DFT results

We ran r2SCAN meta-GGA on an unsupported 3.03-nm-thick nanosheet with (111) faces, made of OsAl (Pm-3m) (35 atomic layers, both faces Al-terminated, 300 K, current along [10-1], by projection on atomic spheres) and found that its ballistic conductance projected onto layer 13 from the top (Al), normalised to the total is 0.1 %, its ballistic conductance projected onto layer 14 from the top (Os), normalised to the total is 5.7 %, its ballistic conductance projected onto layer 15 from the top (Al), normalised to the total is 0.1 %, its ballistic conductance projected onto layer 16 from the top (Os), normalised to the total is 5.7 %, its ballistic conductance projected onto layer 17 from the top (Al), normalised to the total is 0.1 % and its ballistic conductance projected onto layer 18 from the top (Os), normalised to the total is 5.8 %.
When an unsupported 1.75-nm-thick nanosheet with (100) faces, made of CoSi (P2_13) (32 atomic layers, both faces Co/Si-terminated and cut 0.87 Å above the next Co/Si layer, with 5.2 H atoms/nm² adsorbed in an ordered layer on the top face, 300 K, current along the more conductive in-plane <100> axis, by projection on atomic spheres) is calculated with r2SCAN meta-GGA (remark: magnetic here, unlike the bulk, perhaps spuriously; functionals differ widely on its moments), the ballistic conductance projected onto layer 30 from the top (Si), normalised to the total is 1.4 %, the ballistic conductance projected onto layer 31 from the top (Si), normalised to the total is 1.3 % and the ballistic conductance projected onto layer 32 from the top (Co), normalised to the total is 6.5 %.
We ran r2SCAN meta-GGA on an unsupported 1.81-nm-thick nanosheet with (112) faces, made of NbAs (I4_1md) (16 atomic layers, unlike faces with the top one Nb-terminated, 300 K, current along [1-10], by projection on atomic spheres) (remark: magnetic here, unlike the bulk, perhaps spuriously; functionals differ widely on its moments; another spin state competes; the density wasn't fully converged) and found that its ballistic conductance projected onto layer 13 from the top (Nb), normalised to the total is 8.0 %, its ballistic conductance projected onto layer 14 from the top (As), normalised to the total is 1.3 %, its ballistic conductance projected onto layer 15 from the top (Nb), normalised to the total is 28.3 % and its ballistic conductance projected onto layer 16 from the top (As), normalised to the total is 2.2 %.
We ran r2SCAN meta-GGA on a free-standing 0.92 nm diameter [110] nanowire of Nb3Al (Pm-3n) (28 atoms per repeat, as Al7Nb21, 300 K, current along the wire, by projection on atomic spheres) (remark: magnetic here, unlike the bulk, perhaps spuriously; functionals differ widely on its moments) and found that its G_undercoordinated/G_total (ballistic) is 89.0 %.
When an unsupported 1.79-nm-thick nanosheet with (100) faces, made of TaC (Fm-3m) (8 atomic layers, 300 K, current along [011], by projection on atomic spheres) is calculated with r2SCAN meta-GGA, the relative contribution of atomic layer 1 from the top (tantalum and carbon) to the ballistic conductance is 12.0 %, the relative contribution of atomic layer 2 from the top (tantalum and carbon) to the ballistic conductance is 13.8 %, the relative contribution of atomic layer 3 from the top (tantalum and carbon) to the ballistic conductance is 11.8 % and the relative contribution of atomic layer 4 from the top (tantalum and carbon) to the ballistic conductance is 12.5 %.
When an unsupported 3.06-nm-thick nanosheet with (11-20) faces, made of WC (P-6m2) (21 atomic layers, 300 K, current along [0001], by projection on atomic spheres) is calculated with r2SCAN meta-GGA (remark: magnetic here, unlike the bulk, perhaps spuriously; functionals differ widely on its moments), the relative contribution of atomic layer 7 from the top (tungsten and carbon) to the ballistic conductance is 2.6 %, the relative contribution of atomic layer 8 from the top (tungsten and carbon) to the ballistic conductance is 2.9 %, the relative contribution of atomic layer 9 from the top (tungsten and carbon) to the ballistic conductance is 3.1 %, the relative contribution of atomic layer 10 from the top (tungsten and carbon) to the ballistic conductance is 3.4 % and the relative contribution of atomic layer 11 from the top (tungsten and carbon) to the ballistic conductance is 3.3 %.
When an unsupported 1.67-nm-thick nanosheet with (100) faces, made of PtAl2 (Fm-3m) (11 atomic layers, both faces Al-terminated, 300 K, current along [011], by projection on atomic spheres) is calculated with r2SCAN meta-GGA, the ballistic conductance projected onto layer 1 from the top (Al), normalised to the total is 5.5 %, the ballistic conductance projected onto layer 2 from the top (Pt), normalised to the total is 12.0 %, the ballistic conductance projected onto layer 3 from the top (Al), normalised to the total is 5.0 %, the ballistic conductance projected onto layer 4 from the top (Pt), normalised to the total is 13.9 %, the ballistic conductance projected onto layer 5 from the top (Al), normalised to the total is 5.9 % and the ballistic conductance projected onto layer 6 from the top (Pt), normalised to the total is 15.4 %.
We ran r2SCAN meta-GGA on an unsupported 0.59-nm-thick nanosheet with (001) faces, made of TaAs (I4_1md) (4 atomic layers, unlike faces with the top one Ta-terminated, with 8.4 O atoms/nm² adsorbed in an ordered layer on the top face, 300 K, current along the more conductive in-plane <100> axis, by projection on atomic spheres) and found that its relative contribution of adsorbed oxygen to the ballistic conductance is 3.5 %, its ballistic conductance projected onto layer 1 from the top (Ta), normalised to the total is 58.0 %, its ballistic conductance projected onto layer 2 from the top (As), normalised to the total is 3.9 %, its ballistic conductance projected onto layer 3 from the top (Ta), normalised to the total is 25.7 % and its ballistic conductance projected onto layer 4 from the top (As), normalised to the total is 8.9 %.
When an unsupported 0.99-nm-thick nanosheet with (110) faces, made of CuAl2 (I4/mcm) (9 atomic layers, both faces Al-terminated and cut 1.35 Å above the next Al layer, with 4.9 Cl atoms/nm² adsorbed in an ordered layer on the top face, 300 K, current along [001], by projection on atomic spheres) is calculated with r2SCAN meta-GGA, the ballistic conductance projected onto layer 6 from the top (Al), normalised to the total is 4.8 %, the ballistic conductance projected onto layer 7 from the top (Cu), normalised to the total is 28.5 %, the ballistic conductance projected onto layer 8 from the top (Al), normalised to the total is 4.4 % and the ballistic conductance projected onto layer 9 from the top (Al), normalised to the total is 10.8 %.
We ran r2SCAN meta-GGA on an unsupported 2.94-nm-thick nanosheet with (0001) faces, made of Ta2N (P-3m1) (18 atomic layers, both faces Ta-terminated and cut 1.26 Å above the next N layer, 300 K, current along [11-20], by projection on atomic spheres) and found that its ballistic conductance projected onto layer 1 from the top (Ta), normalised to the total is 7.2 %, its ballistic conductance projected onto layer 2 from the top (N), normalised to the total is 1.3 %, its ballistic conductance projected onto layer 3 from the top (Ta), normalised to the total is 7.3 %, its ballistic conductance projected onto layer 4 from the top (Ta), normalised to the total is 6.2 %, its ballistic conductance projected onto layer 5 from the top (N), normalised to the total is 1.3 % and its ballistic conductance projected onto layer 6 from the top (Ta), normalised to the total is 8.8 %.
We ran DFT (PBEsol) on an unsupported 2.2-nm-thick nanosheet with (111) faces, made of Ni (Fm-3m) (11 atomic layers, 300 K, current along [10-1], by projection on atomic spheres) and found that its fraction of the ballistic conductance carried by layer 1 from the top is 9.6 %, its fraction of the ballistic conductance carried by layer 2 from the top is 8.8 %, its fraction of the ballistic conductance carried by layer 3 from the top is 8.5 %, its fraction of the ballistic conductance carried by layer 4 from the top is 9.1 %, its fraction of the ballistic conductance carried by layer 5 from the top is 9.4 % and its fraction of the ballistic conductance carried by layer 6 from the top is 9.2 %.